When a Zn atom (bonded to 5 O at 1.97 to 2.20 Å) (the lower in coupling of 2 such) in amorphous InGaZnO4 (defect-free, quenched sample 7) is calculated with r²SCAN with semicore states (remark: such values missed their lab check; a learned potential made the glass), the ⁶⁷Zn NMR quadrupolar coupling parameter C_Q is 11.5 MHz.